Simulation summary

Calculations on Mg₂Pd₉Sn (space group P4/mmm) with DFT (r2SCAN) yield a Re(ε) at 633 nm of -8.0 and an Im(ε) at 633 nm of 23. With DFT (r2SCAN), we obtain for Ni₈Si₂Sb (space group C2/m) a Re(ε) at 633 nm of -1.7 and an Im(ε) at 633 nm of 18. With DFT (r2SCAN), we obtain for ZrTiCS (space group P6̄m2) a Re(ε) at 633 nm of 1.2 and an Im(ε) at 633 nm of 12. Calculations on HoPd₂Si₂ (space group I4/mmm) with DFT (r2SCAN) yield a Re(ε) at 633 nm of -5.6 and an Im(ε) at 633 nm of 12.